monoclinic Bi<sub>2</sub>TmCs<sub>3</sub>Se<sub>6</sub> (C2/m, No. 12) by HSE06 (remark: 4f levels left out) => calculated min. direct gap 2.37 eV
Y7Sn3C2 (I4/mmm) by r2SCAN => interband part of Im ε(ω) at a photon energy of 3 eV 11, interband part of Im ε(ω) at a photon energy of 5 eV 7.0
rhombohedral Ga<sub>3</sub>TlRb<sub>2</sub>F<sub>12</sub> (R-3m, No. 166) by r²SCAN shifted to the HSE06 gap => RI at 589 nm (polarization ⊥ c) 1.52, index of refraction for c-polarized light (589 nm) 1.54
triclinic C<sub>18</sub>H<sub>36</sub>N<sub>8</sub>O<sub>8</sub>S<sub>2</sub> (P-1, No. 2) by r²SCAN+rVV10 => compression modulus 23 GPa
orthorhombic PdMgCuO<sub>4</sub> (Imma, No. 74) by r2SCAN => cell volume per atom 11 Å3/atom
orthorhombic AuAsTe (Pca2<sub>1</sub>, No. 29) by r²SCAN+rVV10 => Bader partial charge averaged over Au sites -0.25 e, Bader partial charge averaged over As sites 0.13 e, Bader partial charge averaged over Te sites 0.12 e
cubic Cd<sub>3</sub>NaFr<sub>4</sub>F<sub>12</sub> (Im-3m, No. 229) by HSE06 => calculated electronic band gap 0.0 eV
monoclinic Bi<sub>4</sub>Sc<sub>2</sub>Ba<sub>3</sub> (C2/m, No. 12) by r²SCAN+rVV10 => first-neighbor distance r(Sc–Bi) 2.83 Å, first-neighbor distance r(Ba–Bi) 3.47 Å
Ag3UI2F6 (C2/m) by r²SCAN+U => cell volume per atom 22 Å3/atom
tetragonal CuNi<sub>2</sub>B<sub>2</sub> (P4/mbm, No. 127) by r2SCAN => ε′(633 nm) 0.72, imaginary part of the dielectric function at 633 nm 14
Sr2VS4 (P21/m) by r²SCAN+rVV10 shifted to the HSE06 gap => long-wavelength index of refraction 2.34, electronic dielectric constant 5.49, n(589 nm) 2.51, Δn(λ → ∞) 0.198, birefringence at 589 nm 0.628, direct absorption onset at α = 1 μm⁻¹ 1.95 eV
orthorhombic Ti<sub>4</sub>HfN<sub>6</sub> (Cmcm, No. 63) by r2SCAN => DOS(E<sub>F</sub>) (with SOC) 0.33 per eV per atom, cohesive energy per atom with spin-orbit coupling (SOC) 6.68 eV atom⁻¹